Computed values

| crystal | case | theory | result |
|---|---|---|---|
| transition state for MoCl5 + SiH(OSiH3)3 → MoHCl4 + SiCl(OSiH3)3 in the gas phase | doublet path; second reactant: a molecular model of a hydride; surface modeled: silica | ωB97X-D3(BJ) | r_Mo–Cl (breaking bond) 2.50 Å; order of the breaking molybdenum-chlorine bond from Mayer analysis 0.63; r_Si–H (breaking bond) 1.66 Å; order of the breaking silicon-hydrogen bond from Mayer analysis 0.32; Mo···H separation in the nascent bond 1.72 Å; forming-bond Mo-H Mayer BO 0.55 |
| the gas-phase protolysis MoOCl4 + (CH3)3CNH2 → MoO((CH3)3CNH)Cl3 + HCl | - | ωB97X-D3(BJ) | R_Mo–Cl (reacting bond in reactant 1) 2.27 Å; Mo-Cl Mayer BO (reacting bond, reactant 1) 1.09; first reactant's Hirshfeld charge on molybdenum 0.82 e; length of the reacting H–N bond in the second reactant 1.02 Å; BO_Mayer(H–N) of the reacting bond in reactant 2 0.99 |
| reactant complex of the gas-phase protolysis MoOCl4 + CH3CH(CH3)OH → MoO(CH3CH(CH3)O)Cl3 + HCl | S = 0 | ωB97X-D3(BJ) | molybdenum–chlorine distance for the bond that the reaction cleaves 2.30 Å; MBO(Mo–Cl) for the bond broken during the reaction 1.05; hydrogen–oxygen distance for the bond that the reaction cleaves 0.97 Å; MBO(H–O) for the bond broken during the reaction 0.94; Mo–O separation for the bond created by the reaction 2.37 Å; molybdenum-oxygen bond order from Mayer analysis for the bond that the reaction forms 0.22 |
| gas-phase reaction MoOCl4 + Si(OSiH3)3 → MoOCl3 + SiCl(OSiH3)3 | second reactant: a molecular model of an E′ centre, which is a threefold Si with an unpaired electron; surface modeled: silica | ωB97X-D3(BJ) | R_Mo–Cl (reacting bond in reactant 1) 2.27 Å; Mo-Cl Mayer BO (reacting bond, reactant 1) 1.09; first reactant's Hirshfeld charge on molybdenum 0.82 e |